With r2SCAN+rVV10, we obtain for the reaction Mo(NtBu)2(NMe2)* + H2 → MoH(NtBu)2* + HNMe2 on amorphous Si3N4 with 4.3 NH2 and 4.3 NH per nm², carrying the product of N-H* + Mo(NtBu)2(NMe2)2 → N-Mo(NtBu)2(NMe2)* + HNMe2 (2.33 nm² cell) (remark: one patch of a glass that a learned potential made; the reference surface relaxed to a lower form; the slab has a lower form) a H–N separation at the saddle point for the bond that forms of 1.41 Å, a Mo–H separation at the saddle point for the bond that forms of 2.00 Å, a transition-state distance of the cleaved H-H bond of 0.95 Å, a Mo–N separation at the saddle point for the bond that breaks of 2.16 Å, a lower bound for the imaginary normal-mode frequency of the first-order saddle point of 1132 cm⁻¹ and a ZPE(TS) − ZPE(separated reactants) of 0.12 eV.